Calculated properties

[PBE0-D3(BJ)//ωB97X-D3(BJ)] the gas-phase ligand exchange SiH(OCH3)3 + SiH4 → SiH2(OCH3)2 + SiH3OCH3 (remark: not checked against measurements; part of the path wasn't followed, so the barrier may be higher): transition-state enthalpy at 298 K (relative to the separated reactants, singlet path) = 94.2 kJ/mol
[HSE06 ΔSCF on r²SCAN geometries] amorphous Ga-Zn mixed oxide with a molar Ga-to-Zn ratio of 5:1, Ga atom (with a share of the trapped electrons; neighbours O at 1.89, 1.94 and 2.00 Å; nearest metal Ga at 2.41 Å; 2.54 Å from the defect) at interstitial H (charge -1; as a hydroxyl; nearest metals Zn at 2.5 Å, Ga at 2.5 Å, Ga at 2.6 Å, Ga at 2.6 Å and Ga at 2.8 Å) (remark: not checked against measurements; a learned potential made the glass; metals trap two of the electrons; without the cell's charged background, about 0.2 eV higher per unit of positive charge): core-level Ga 2p binding-energy shift (relative to its element's mean in the defect-free film) = -0.06 eV
[r²SCAN+rVV10 on rescaled r²SCAN geometries] Ta₂C (tantalum hemicarbide) (#164), fluorine interstitial defect (Fᵢ), p(HF) = p(H₂) = 1 bar, assuming no compound formation (remark: not checked against measurements): log10 of the solubility in F atoms per host atom (100 °C) = -28.7, log10 of the solubility in F atoms per host atom (400 °C) = -18.3, log10 of the solubility in F atoms per host atom (800 °C) = -13.4
[DD-r²SCAN] theta-alumina, fluorine–gallium complex (F_O–Ga_Al), ground-state structure at each charge state q (remark: not checked against measurements): lowest principal value of the elastic dipole (positive if it expands the crystal) (charge -1, Fermi level at the valence band top) = 6.7 eV, middle principal value of the elastic dipole (positive if it expands the crystal) (charge -1, Fermi level at the valence band top) = 9.4 eV, highest principal value of the elastic dipole (positive if it expands the crystal) (charge -1, Fermi level at the valence band top) = 12.7 eV
[optB88-vdW//rev-vdW-DF2] reaction 54/5 CuAl(s) + Al(CH3CH(CH2)CH3)3(g) → 6/5 Cu9Al4(s) + 7/4 Al4C3(s) + 27/4 CH4(g) (remark: this method missed its lab check, putting depositions too far uphill): electronic reaction energy = -3.90 eV, reaction free energy with each gas at 1 bar (200 °C) = -7.84 eV, reaction free energy with each gas at 1 bar (300 °C) = -8.53 eV, reaction free energy with each gas at 1 bar (400 °C) = -9.22 eV
[HSE06] a regular Si-Si bond near the interface of SiO2 on Si0.75Ge0.25(001) strained to Si, 1.6 Å into the Si0.75Ge0.25 from interface 1, total charge 0, reaction: Si-Si + H2S → Si-SH + H-Si (remark: one path at one site in one model; an end point may not be fully relaxed; more than one step, with one saddle converged; the reactants have a lower arrangement; not checked against measurements): forward barrier = 2.13 eV
[r²SCAN+rVV10] a single Os adatom on Ir(111) (remark: functionals disagree on its spin): distance to the nearest Ir atom (at the easiest hop's saddle) = 2.37 Å, height above the clean surface's outermost atom (at the easiest hop's saddle) = 1.88 Å, Bader charge (at the easiest hop's saddle) = 0.20 e, magnitude of its Hirshfeld spin moment (at the easiest hop's saddle) = 2.31 μB
[ωB97X-D3(BJ)] gas-phase ligand exchange TiHCpCl2 + BH3 → TiH2CpCl + BH2Cl: reaction entropy at 298 K and 1 bar = 21.0 J/(mol K), zero-point contribution to the reaction enthalpy = -2.7 kJ/mol
[rev-vdW-DF2] Si2Cl6 adsorbed on Si-terminated Mo3Si(110) precovered with 5.9 Br per nm², 1.35 nm² cell (remark: this method missed its lab check on clean surfaces): adsorption energy (negative if bound) = -0.40 eV
[r²SCAN on r²SCAN+rVV10 geometries] hydroxylated hexagonal La₂O₃(0001) (10.0 OH/nm²), surface O atom (bonded to 5 La; 3.3 Å below the adsorbate-free surface's top heavy atom; one of 2 alike) beside reacted H2S (split into SH (on La) and H (on O)), 0.83 nm⁻² coverage (remark: one of several forms of this termination; the surface is metastable, as it has a lower form; other products may be lower): Bader charge of O (ground state) = -1.40 e
[optB88-vdW//rev-vdW-DF2] the reaction dmap* → CH3N(CH3)CH2C(CH3)O* + H* on Al/Ni-terminated NiAl(110) precovered with 2.4 dmap per nm², 1.64 nm² cell, dmap: 1-dimethylamino-2-propoxide (remark: the same calculation in rev-vdW-DF2 missed its lab check on clean surfaces' barriers; the layer rearranges into a lower form than its reference; the layer has a lower arrangement that the search missed; the layer rearranges into a higher form than its reference, and a lower one may exist): reverse activation barrier from the separately adsorbed products = 0.51 eV
[r²SCAN ΔSCF on r²SCAN+rVV10 geometries] hydroxylated monoclinic HfO₂(1̄11) surface (2.3 terminal OH/nm², 2.3 bridging OH/nm²), C atom (in C10H24N3W; bonded to 3 H and N; one of 2 alike) of the adsorbed product of the step O-H* + W(NtBu)2(NMe2)2 → O-W(NtBu)2(NMe2)* + HNMe2, 0.76 nm⁻² coverage (remark: its lab check passed, but had no case like this; the product may have lower forms): core-level C 1s binding energy (from the vacuum level of the adsorbate-free surface, calibrated to one measured line) = 290.00 eV
[rev-vdW-DF2] conversion of cyclo[C(CH₃)(NCH₃)N(CH₃)Si]* into SiN(C(CH₃)(NCH₃))(CH₃)* on nickel(111) (remark: not checked against measurements; a bond is so stretched that an adsorbate may be little more than its pieces): reaction energy (each species adsorbed separately) = -0.51 eV
[LDA on r²SCAN+rVV10 geometries] freestanding (1̄11)-oriented monoclinic ZrO₂ (P21/c) thin film with a thickness of 6 cation layers, 2×1 cell, bare faces, 2 lanthanum in place of zirconium and 1 oxygen vacancy per 89 Å² cell, dopants in the first cation layer from the surface (remark: the same calculation in r2SCAN+rVV10 missed its lab check): segregation energy from the film's middle (negative if favorable) = -1.668 eV per La
[r²SCAN+rVV10] layered hexagonal (held flat) GaN with Mg on 16.7% of the cation sites and Ti on 16.7% of the cation sites, clamped to the wurtzite phase's (0001) plane at +2% biaxial strain, one quasi-random Ga32Mg8Ti8N48 cell: effective coordination number of Ga = 3.4, mean bond length of Ga = 1.910 Å, effective coordination number of Mg = 4.0, mean bond length of Mg = 2.036 Å, effective coordination number of Ti = 3.9, mean bond length of Ti = 1.930 Å
[RPBE//r²SCAN+rVV10] 5-coordinated surface site of ScF₃ (100), reaction Sc* + 3 F* + iPrOH(g) → Sc vacancy + ScF2(OiPr)(g) + HF(g) at a top Sc atom (originally bonded to 5 F), 1.62 nm² slab cell (remark: r2SCAN+rVV10 missed its lab check on which materials etch; includes a rearrangement of the surface; the vacancy's form may be peculiar to r2SCAN+rVV10): overall reaction energy per atom removed = 5.17 eV
[LAK on r²SCAN geometries] amorphous Ga-Zn mixed oxide with a molar Ga-to-Zn ratio of 1:2, Zn atom (neighbours O at 1.87, 1.88 and 1.99 Å; nearest metal Zn at 2.84 Å; 2.83 Å from the defect) at an O vacancy (charge +2; the missing O was bonded to 2 Ga and 1 Zn; nearest metals Zn at 2.8 Å, Ga at 2.9 Å, Ga at 3.0 Å, Zn at 3.0 Å and Ga at 3.3 Å) (remark: such values missed their lab check; a learned potential made the glass; includes a lasting rearrangement of the glass): quadrupole coupling C_Q of ⁶⁷Zn = 53.0 MHz, field-gradient asymmetry η = 0.49
[HSE06] wurtzite AlN (P63mc), vanadium (V, which isn't a vacancy) on Al's site, charge +1, spin 1/2, about Cs symmetry, nucleus: N with 1 V at 1.87 Å and 3 Al at 1.92 to 1.96 Å, 1.87 Å from the atom with the most spin (remark: sensitive to the k-mesh): net p spin on the atom (in its PAW sphere) = -0.015 electrons
[r²SCAN] an N dangling bond (backed by two Si) near the interface of Si3N4 on the polar faces of GaN, 2.7 Å into the amorphous Si3N4 from interface 1, the Ga face, (0001), of GaN against Si3N4, total charge 0, reaction: N• + H2 → N-H + H (remark: one path at one site in one model; not checked against measurements): reaction energy from separated reactants to separated products = 0.04 eV
[r²SCAN+rVV10] free-standing rutile (P42/mnm) SnO₂(110) slab with 4 cation layers, 4 adsorbed HF per face in a 2×1 cell (43 Å²) (remark: not checked against measurements): mean bond length in cation layer 1 (counted from the surface, mean of both faces) = 2.053 Å, mean bond length in cation layer 2 (counted from the surface, mean of both faces) = 2.061 Å
[r²SCAN on HSE06 geometries] ordered Hf₀.₅Zr₀.₅O₂ (#7), fluorine–nitrogen complex (F_O–N_O), polar orthorhombic phase, Hf and Zr in alternate (001) planes, charge -1, spin 1/2, on the O site with 1 Hf and 2 Zr at a mean 2.11 Å and the O site with 2 Hf and 2 Zr at a mean 2.19 Å, about C1 symmetry, nucleus: Zr with 7 O at 2.08 to 2.21 Å, 3.31 Å from the atom with the most spin (remark: hardly checked against measurements for such a metal; much of the isotropic part may be the PAW potential's error; the isotropic part is numerically unsure by about 3 MHz; the orbital term is left out, and may be large; the isotropic part lacks core polarization; in a test radical the isotropic part was over 25% off the all-electron value): isotropic ⁹¹Zr hyperfine coupling a = 22.2 MHz
[r²SCAN] RuTi (#221), sodium impurity atoms dissolved, element-rich limits at μi = μi(pure element) or where a vacancy formation energy reaches zero, other compounds neglected (remark: this method missed its lab check; may not be converged with the cell's size; this route is in doubt): equilibrium activation energy of diffusion by Ti vacancies, from its most stable site (Ru-rich) = 5.01 eV, equilibrium activation energy of diffusion by Ti vacancies, from its most stable site (Ti-rich) = 7.69 eV
[LAK on r²SCAN geometries] amorphous InGaZnO₄ (a-InGaZnO₄), H atom (neighbours In at 1.73 Å (which has 3 O), In at 2.08 Å (5 O); nearest O at 2.40 and 2.80 Å) at an O vacancy with one H 3.5 Å away (charge -1; as H on metal; the missing O was bonded to 3 In and 1 Zn; the metals nearest to the vacant site are Zn at 1.5 Å, Zn at 1.7 Å, Zn at 1.8 Å, Zn at 2.4 Å and Zn at 3.2 Å) (remark: such values missed their lab check, which had only other elements; a learned potential made the glass; metals trap two of the electrons, and in HSE06 such forms are almost never as stable as charge +1; includes a lasting rearrangement of the glass): quadrupole coupling C_Q of ²H = 0.078 MHz, field-gradient asymmetry η = 0.07
[r²SCAN] Ru (P63/mmc), Si-F pair (Si on Ru's site and F off-centre on a vacant Ru site), 96-site supercell, 3.64 Å apart, on lattice sites 4.27 Å apart, sharing 3 host neighbours, F beside 3 Ru: change in the relaxation volume on pairing = -0.2 Å³, largest displacement of a host atom = 0.05 Å, Bader charge of Si = 0.34 e, shortest Si-Ru distance = 2.61 Å, displacement of Si off the lattice site = 0.05 Å, Bader charge of F = -0.67 e